When Cd on Cu's site at the extrinsic stacking fault on (111) in Cu [Fm-3m] is calculated with r²SCAN (remark: not checked against measurements), the segregation energy (on the site nearest the fault plane, negative if bound) is -0.027 eV and the segregation energy (on the lowest site near the fault, negative if bound) is -0.030 eV.
When C in place of one Ti atom 0.2 Å below the TiN(100) surface (C moves off-site on relaxation) is calculated with rev-vdW-DF2 (remark: this method missed its lab check on pure metals; a host atom moved far off its site; reference state: run without spin, though it may be magnetic), the segregation energy (from the like site 4.2 Å deep, negative if this site is favored) is -1.81 eV.